Simulation summary

DFT (r2SCAN) gives Ca2MgAg5 in I4/mmm an elastic constant (C11) of 105 GPa, an elastic constant (C12) of 17.1 GPa, an elastic constant (C13) of 44.7 GPa, an elastic constant (C33) of 84.1 GPa, an elastic constant (C44) of 33.1 GPa and an elastic constant (C66) of 6.4 GPa. DFT (r2SCAN) gives Li2Ag3PuO6 in C2/m an elastic constant (C44) of 5.5 GPa, an elastic constant (C55) of 6.8 GPa, an elastic constant (C66) of 30.4 GPa, an elastic constant (C15) of 0.5 GPa, an elastic constant (C25) of 0.1 GPa and an elastic constant (C35) of -0.9 GPa. DFT (r2SCAN) gives Zr2AlN in P63/mmc an elastic constant (C11) of 284 GPa, an elastic constant (C12) of 78.6 GPa, an elastic constant (C13) of 92.6 GPa, an elastic constant (C33) of 260 GPa and an elastic constant (C44) of 116 GPa. DFT (r2SCAN) predicts that Ti3VIn2 in P-3m1 has an elastic constant (C11) of 157 GPa, an elastic constant (C12) of 55.1 GPa, an elastic constant (C13) of 63.1 GPa, an elastic constant (C33) of 214 GPa, an elastic constant (C44) of 42.3 GPa and an elastic constant (C14) of 21.7 GPa.